Within HSE06, LiMg2ReH6 (space group R-3m) is found to have a calculated least direct gap of 3.10 eV, a calculated band gap with spin-orbit coupling of 2.96 eV and a calculated least direct gap with spin-orbit coupling of 2.99 eV.
In2GeF6 (space group P-3m1) was studied in HSE06, where its calculated least direct gap equals 4.67 eV and its calculated band gap with spin-orbit coupling equals 4.49 eV.